compound  system  functional  remark  result
neutral aqueous hydrolysis of SiF₃–Ge(GeH₃)₃ (a cluster mimicking SiGe) at the Si–Ge bond  3 further explicit waters, in pure water, associative path  r²SCAN-D4/SMD//B3LYP-D4  this method missed its lab check; ωB97M-V's barriers for Ge and SiGe are far above those from measured etch rates  Gibbs energy barrier at 25 °C (largest rise from the reactants or any minimum reached first) 64.7 kJ/mol; log10 of the Eyring rate per bond in s⁻¹ (25 °C, in pure water) 1.5
aqueous oxidation of the Si-H bond of Si-H at a corner of a ten-atom cage cut from silicon and capped with H, as on a (111) face (a cluster model of silicon) by ClO⁻  3 further explicit waters, etchant at 1 mol/L, multistep oxidation  ωB97M-V/SMD//B3LYP-D4  this method missed its lab check; only the oxidant's O transfer was searched, and its Cl transfer may be much faster  Gibbs energy barrier at 25 °C (largest rise from the reactants or any minimum reached first) 94.0 kJ/mol; log10 of the Eyring rate per bond in s⁻¹ (25 °C, 1 mol/L of etchant) -3.7; log10 of the second-order Eyring rate constant per bond in L mol⁻¹ s⁻¹ (25 °C, dilute limit) -3.7
oxidation of the Ge–Si bond in GeH(SiH₃)(OH)-SiH₃ (a cluster model of SiGe) by aqueous H₂O₂ in the presence of HF  3 further explicit waters, etchant at 1 mol/L, its parts already together, multistep oxidation  PBE0-D3(BJ)/SMD//B3LYP-D4  this method missed its lab check; ωB97M-V's barriers for Ge and SiGe are far above those from measured etch rates  Gibbs energy barrier at 25 °C (largest rise from the reactants or any minimum reached first) 77.9 kJ/mol; log10 of the Eyring rate per bond in s⁻¹ (25 °C, 1 mol/L of preassociated etchant) -0.9
the aqueous cleavage of the Si-N bond of Si(OH)3-NH2 (a cluster model of silicon nitride) by OH⁻  2 further explicit waters, etchant at 1 mol/L, associative path  ωB97M-V/C-PCM//B3LYP-D4  this method missed its lab check; ωB97M-V's Si-N barriers are far below those from measured etch rates  Gibbs energy barrier at 25 °C (largest rise from the reactants or any minimum reached first) 36.4 kJ/mol; log10 of the Eyring rate per bond in s⁻¹ (25 °C, 1 mol/L of etchant) 6.4
wet-etch step in which H₂O₂ cleaves the Sc-N bond of ScCl₂(H₂O)-NHSc(OH)₂(H₂O), a cluster representing ScN, in water without breaking its own O-O bond  3 further explicit waters, etchant at 1 mol/L, a path on which the metal first binds the new group  r²SCAN-D4/SMD//B3LYP-D4  this method missed its lab check; rough, as its top isn't a saddle; the metal has fewer neighbors than in many solids, so may react far more easily than its film; the metal may hold too few waters; ωB97M-V's barriers on metals are below measured ones; forms with a further bridge, which can be much lower, were left out  Gibbs energy barrier at 25 °C (largest rise from the reactants or any minimum reached first) 53.3 kJ/mol; log10 of the Eyring rate per bond in s⁻¹ (25 °C, 1 mol/L of etchant) 3.5
reaction in which the F⁻ anion splits the Si–O bond of SiF₃–OAl(OH)₂(H₂O) (a cluster model of aluminum silicate) in water  3 further explicit waters, etchant at 1 mol/L, an alternative to the lowest path found, associative path  ωB97M-V/SMD//B3LYP-D4  this method missed its lab check; the metal has fewer neighbors than in many solids, so may react far more easily than its film; the metal may hold too few waters; forms with a further bridge, which can be much lower, were left out  Gibbs energy barrier at 25 °C (largest rise from the reactants or any minimum reached first) 39.3 kJ/mol
cleavage of Ge–O in Ge(GeH₃)₂(OH)–OGeH₃ by HF (aq.), native Ge oxide cluster model  3 further explicit waters, etchant at 1 mol/L, an alternative to the lowest path found, associative path  ωB97M-V/C-PCM//B3LYP-D4  this method missed its lab check  Gibbs energy barrier at 25 °C (largest rise from the reactants or any minimum reached first) 68.1 kJ/mol
wet-etch step in which H₃PO₄ in water breaks the Ta-O bond of the Ta₂O₅ cluster model TaO(OH)₂-OTaO(OH)₂  4 further explicit waters, etchant at 1 mol/L, a path on which the metal first binds the new group  ωB97M-V/C-PCM//B3LYP-D4  this method missed its lab check; the metal has fewer neighbors than in many solids, so may react far more easily than its film; the metal may hold too few waters; ωB97M-V's barriers on metals are below measured ones; forms with a further bridge, which can be much lower, were left out  Gibbs energy barrier at 25 °C (largest rise from the reactants or any minimum reached first) 76.4 kJ/mol; log10 of the Eyring rate per bond in s⁻¹ (25 °C, 1 mol/L of etchant) -0.6